{"formula": "tetragonal zirconium(IV) silicate", "sg": "No. 141", "case": "F–H complex (F_O–H_i), charge 0, atom: F with 1 Si at 2.12 Å, 2 Zr at 2.19 to 2.25 Å and 7 O at 2.37 to 2.74 Å, part of the defect", "xc": "PBEsol ΔSCF on r2SCAN geometries", "remark": "such values missed their lab check, which had only other elements", "F 1s BE shift referenced to the fluorine-on-oxygen defect with charge +1 [eV]": -2.96}
{"formula": "adsorbate-free hexagonal La2O3(0001)", "case": "F atom (in C4F3; bonded to C; F-C 1.33 Å) of reacted hexafluorobutadiene (split into 3 × F (on La) and C4F3 (on La and O)), at a coverage of 0.83/nm²", "xc": "PBEsol ΔSCF on r2SCAN+rVV10 geometries", "remark": "not checked against measurements; other products may be lower; a little less sure, as it converged slowly", "shift in F 1s binding energy relative to F–C in gaseous C4F6 at 1.31 Å bond length [eV]": -2.14}